Computed values

Within DFT (r2SCAN), NaCl-type indium monotelluride is found to have a density of states within about 0.2 eV of the Fermi level of 0.474 states/eV per atom and a mean Fermi velocity of 9.558 10⁵ m/s.
Within DFT-PBEsol, β-zirconium monosilicide in Cmcm is found to have a density of states within about 0.2 eV of the Fermi level of 0.282 states/eV per atom, a mean Fermi velocity of 4.993 10⁵ m/s, a shear modulus (Hill average) of 97.35 GPa, a Young's modulus (Hill average) of 240.7 GPa, an energy relative to the Pnma structure of -0.04 meV/atom and a Poisson's ratio (Hill average) of 0.236.
NiAs-type PtBi in P63/mmc was studied in DFT-PBE, where its density of states within about 0.2 eV of the Fermi level equals 0.481 states/eV per atom and its mean Fermi velocity equals 8.660 10⁵ m/s.
NbAsBr in P3m1 was studied in PBE+D3(BJ), where its density of states within about 0.2 eV of the Fermi level equals 0.710 states/eV per atom.